Calculated properties

At the r²SCAN level, substitutional Nb on the Si site at the C core of the vacancy Frank partial in SiC (carborundum) (P6_3mc, No. 186) (4H polytype, Burgers vector 1/4[0001], line along ⟨11-20⟩, fault plane (0001), lowest core structure found, one defect per 12.3 Å of line) (remark: this method missed its lab check in Si) shows a binding energy to the dislocation (positive if they attract, Fermi level 0.57 eV above the valence band) of 2.15 eV and a binding energy to the dislocation (positive if they attract, Fermi level 1.74 eV above the valence band) of 2.62 eV.
At the HSE06 on r²SCAN geometries level, Ta on Si's site at the 90° Shockley partial in Si (Fd-3m) (Burgers vector 1/6⟨112⟩, line along ⟨110⟩, glide plane (111), core structure: glide set, with the single-period reconstruction, one defect per 15.4 Å of line) (remark: the same calculation in r2SCAN missed its lab check; the clean core has a lower form, which was corrected for) shows a binding energy to the dislocation (positive if they attract, charge 0) of 1.78 eV, a binding energy to the dislocation (positive if they attract, charge +1) of 1.74 eV and a binding energy to the dislocation (positive if they attract, charge -1) of 1.92 eV.
At the r²SCAN level, a vacant As site at the As-core Lomer edge dislocation in GaAs (gallium monoarsenide) (F-43m, No. 216) (Burgers vector 1/2⟨110⟩, line along ⟨110⟩, glide plane (001), core structure: 5/7 ring, one defect per 16.0 Å of line) (remark: this method missed its lab check in Si; the crystal between the cell's cores is strongly sheared) shows a binding energy to the dislocation (positive if they attract, charge 0) of 1.63 eV.